Task: estimate the harmonic transition-state theory on RPBE//rev-vdW-DF2 result for the bond-breaking step Ru(CH2CHCHCH2)(CO)3* → Ru(CH2CHCHCH)(CO)3* + H* on oxygen-precovered ruthenium (0001), 10.1 O nm⁻² (1.59 nm² cell) (remark: may be too fast, as any rise to the separated fragments isn't counted).
Answer: log10 of the reactive sticking coefficient at 300 °C, neglecting site blocking by the layer -29.4

Q: What does harmonic transition-state theory on optB88-vdW//rev-vdW-DF2 give for H loss from adsorbed BH3 to give BH2* and H* on Mo(110) after preadsorption of 2.3 C5H5 per nm² (1.75 nm² cell) (remark: the same calculation in rev-vdW-DF2 missed its lab check on clean surfaces' barriers; the barrier may be too high, as the path starts above the reactants' lowest state; any barrier to entering the layer is left out)?
A: The log10 of the reactive sticking coefficient at 300 °C, neglecting site blocking by the layer is 0.0.

Q: What does harmonic transition-state theory on optB88-vdW//rev-vdW-DF2 give for the reaction chd* → cyclo[CH2CHCHCHCHCH]* + H* on Rh(111) precovered with 1.9 (EtCp) per nm² (1.57 nm² cell, chd: 1,3-cyclohexadiene) (remark: the same calculation in rev-vdW-DF2 missed its lab check on clean surfaces' barriers; any barrier to entering the layer is left out; may be too fast, as any rise to the separated fragments isn't counted)?
A: The log10 of the reactive sticking coefficient at 300 °C, neglecting site blocking by the layer is 0.0.

Task: estimate the harmonic transition-state theory on RPBE//rev-vdW-DF2 result for the reaction CH3CH2I* → CH2CH2I* + H* on Ir(111) precovered with 1.9 hfac per nm² (1.61 nm² cell, hfac: hexafluoroacetylacetonate) (remark: any barrier to entering the layer is left out).
Answer: log10 of the reactive sticking coefficient at 300 °C, neglecting site blocking by the layer -15.1